SOGGA run on CdCsF5K2 [No. 71] finished: enthalpy of formation = -2.52 eV atom⁻¹
PBEsol run on MoW6 [No. 69] finished: enthalpy of formation = 0.00 eV atom⁻¹
BEEF-vdW run on HfMn2Pt9 [No. 123] (remark: doubtful: it includes the strain energy of another functional's geometry) finished: enthalpy of formation = -0.59 eV atom⁻¹
rVV10 run on Se8Sn3Zr [No. 10] finished: enthalpy of formation = -0.53 eV atom⁻¹